DFT results

* tetragonal PbSe5Sr4 (I4/m, #87), neutral V_{Sr}, 30-atom supercell: HSE06 mean outward relaxation of the nearest neighbours around the defect 0.162 Å, maximum atomic displacement in the host lattice 0.477 Å
* Ba2IrCu (R3m), neutral Cu-on-Ir antisite, 28-atom cell: r2SCAN mean outward relaxation of the nearest neighbours around the defect -0.021 Å, maximum atomic displacement in the host lattice 0.090 Å